First-principles data

Q: What does revPBE give for Ta2Nb3TiC6 (Pm)?
A: The density of states within about 0.4 eV of the Fermi energy is 0.343 states/eV per atom.